DFT results

We ran ωB97X-D3(BJ) on the transition state of the gas-phase ligand exchange Co(tmeda)Cl2 + Si2H6 → CoH(tmeda)Cl + SiH3SiH2Cl (quartet path; tmeda: tetramethylethylenediamine) and found that its bond-forming Si···Cl distance is 2.26 Å and its Mayer bond order between the bond-forming Si and Cl atoms is 0.74.
When the transition state of the gas-phase oxidative addition Ir(acac) + SiH2Cl2 → Ir(SiH2Cl)(acac)Cl (singlet path; acac: acetylacetonate) is calculated with ωB97X-D3(BJ), the bond-breaking Si···Cl distance is 2.08 Å, the MBO of the breaking Si–Cl bond is 1.01, the bond-forming Ir···Si distance is 3.30 Å, the Mayer bond order between the bond-forming Ir and Si atoms is 0.09, the bond-forming Ir···Cl distance is 2.36 Å and the Mayer bond order between the bond-forming Ir and Cl atoms is 0.45.
We ran ωB97X-D3(BJ) on the gas-phase silylation CrO2Cl2 + Si2H6 → CrO2(SiH3)Cl + SiH3Cl and found that its r_Si–Cl (new bond in product 2) is 2.05 Å, its Mayer bond order of the new Si-Cl bond in the second product is 1.13 and its Hirshfeld (stockholder) charge on the second product's Si atom is 0.34 e.
When the transition state for HCl + cyclo[NHSiH$_2$NHSiH$_2$] → NH$_2$SiH$_2$NHSiH$_2$Cl in the gas phase (singlet path; second reactant: a molecular model of a silazane ring of two Si; surface modeled: silicon nitride) is calculated with ωB97X-D3(BJ), the bond-forming Si···Cl distance is 3.07 Å and the Mayer bond order between the bond-forming Si and Cl atoms is 0.18.
We ran ωB97X-D3(BJ) on the gas-phase reaction HCl + Si(OSiH3)3 → H + SiCl(OSiH3)3 (second reactant: a molecular model of an E′ centre, which is a threefold Si with an unpaired electron; surface modeled: silica) and found that its r_Si–Cl (new bond in product 2) is 2.06 Å, its Mayer bond order of the new Si-Cl bond in the second product is 1.12 and its Si Hirshfeld charge (reaction site, product 2) is 0.57 e.
We ran ωB97X-D3(BJ) on the ligand redistribution GeCl$_4$(g) + SiH(CH$_3$)$_3$(g) → GeHCl$_3$(g) + SiCl(CH$_3$)$_3$(g) and found that its r_Si–Cl (new bond in product 2) is 2.08 Å, its Mayer bond order of the new Si-Cl bond in the second product is 1.09 and its Hirshfeld (stockholder) charge on the second product's Si atom is 0.39 e.
When the product complex that precedes separation into Si(OH)(CH$_3$)$_3$ and SiCl(OSiH$_3$)$_3$ in the vapor-phase SiCl(CH$_3$)$_3$ + Si(OH)(OSiH$_3$)$_3$ reaction (singlet; second reactant: a molecular model of a lone silanol; surface modeled: silica) is calculated with ωB97X-D3(BJ), the r_Si–Cl (bond formed during the reaction) is 2.05 Å and the Mayer bond order of the Si–Cl bond formed in the reaction is 1.12.
We ran B3LYP-D4/C-PCM on the second transition state in the aqueous cleavage of the Si-Cl bond of SiCl(OH)2-Cl by HF (3 further explicit waters, etchant at 1 mol/L, associative path; at this point: Si-Cl breaks) and found that its Si-Cl bond distance (bond to the leaving group) is 2.544 Å and its imaginary frequency (absolute value) is 93 cm^-1.
When the pre-reaction adduct of WCl$_5$ with the OSiH$_2$OSiH$_2$OSiH$_2$ ring en route to W(OSiH$_2$OSiH$_2$OSiH$_2$Cl)Cl$_4$ in the gas phase (doublet; second reactant: a molecular model of a siloxane ring of three Si; surface modeled: silica) is calculated with ωB97X-D3(BJ), the r_Si–Cl (bond formed during the reaction) is 3.10 Å and the Mayer bond order of the Si–Cl bond formed in the reaction is 0.09.
When gaseous SiClBr⁺ (doublet, cation of: bromochlorosilylene) is calculated with ωB97X-D3(BJ), the silicon–chlorine distance is 1.962 Å, the silicon–bromine distance is 2.116 Å and the Br–Si–Cl interatomic angle is 122 deg.
We ran ωB97X-D3(BJ) on gaseous SiCl2(AsH3) (name: (arsine)dichlorosilicon) and found that its distance between the central Si atom and a coordinating Cl atom is 2.134 Å, its silicon–arsenic distance is 2.560 Å, its As–Si–Cl interatomic angle is 86 deg and its chlorine–silicon–chlorine angle is 100 deg.
When the transition state for MoOCl$_4$ + cyclo[OSiH$_2$OSiH$_2$OSiH$_2$OSiH$_2$] → MoO(OSiH$_2$OSiH$_2$OSiH$_2$OSiH$_2$Cl)Cl$_3$ in the gas phase (singlet path; second reactant: a molecular model of a siloxane ring of four Si; surface modeled: silica) is calculated with ωB97X-D3(BJ), the bond-forming Si···Cl distance is 2.27 Å and the Mayer bond order between the bond-forming Si and Cl atoms is 0.73.
When the TS for the homogeneous vapor-phase exchange of ligands that converts SiCl$_4$ and BH$_3$ into SiHCl$_3$ and BH$_2$Cl (singlet-state reaction) is calculated with ωB97X-D3(BJ), the bond-breaking Si···Cl distance is 2.27 Å, the MBO of the breaking Si–Cl bond is 0.69, the bond-breaking B···H distance is 1.27 Å, the MBO of the breaking B–H bond is 0.54, the bond-forming Si···H distance is 1.71 Å and the Mayer bond order between the bond-forming Si and H atoms is 0.42.
When the gas-phase silylation SiH2Cl2 + SiH2Cl2 → SiH2ClSiHCl2 + HCl is calculated with ωB97X-D3(BJ), the Si-Cl distance (reacting bond in the reactant) is 2.04 Å, the Si-Cl Mayer bond order (reacting bond in the reactant) is 1.18, the H-Si distance (reacting bond in the reactant) is 1.47 Å, the H-Si Mayer bond order (reacting bond in the reactant) is 0.94 and the Hirshfeld charge on the Si in the reactant is 0.35 e.
When the reactant complex (RC) for HfCl$_4$ + Si(NH$_2$)(OSiH$_3$)$_3$ → Hf(NH$_2$)Cl$_3$ + SiCl(OSiH$_3$)$_3$ in the gas phase (singlet; second reactant: a molecular model of an amino group on oxide; surface modeled: silicon oxynitride) is calculated with ωB97X-D3(BJ), the r_Si–Cl (bond formed during the reaction) is 3.46 Å and the Mayer bond order of the Si–Cl bond formed in the reaction is 0.04.
We ran ωB97X-D3(BJ) on the TS for the homogeneous vapor-phase exchange of ligands that converts WCl$_5$ and SiH$_2$Cl$_2$ into WHCl$_4$ and SiHCl$_3$ (doublet PES) and found that its bond-forming Si···Cl distance is 2.25 Å and its Mayer bond order between the bond-forming Si and Cl atoms is 0.76.